Within r2SCAN+U, MnBi2F12 (space group P1, no. 1) is found to have a Curie temperature of 1.2 K, a mean field temperature of 3.2 K, a Curie Weiss temperature of 3.2 K, a magnon bandwidth of 1.0 meV, a spin wave stiffness of 0.71 meV Å² and an exchange stiffness of 0.00 pJ/m.
CdCsAsBr6 (space group P312, no. 149) was studied in r2SCAN+rVV10, where its electron density of states mass equals 3.1 m_e, its effective density of conduction states at 300 K equals 1.4e+20 per cm³, its distance to the next conduction band equals 0.22 eV, its hole mass equals 12 m_e, its hole density of states mass equals 16 m_e and its effective density of valence states at 300 K equals 1.7e+21 per cm³.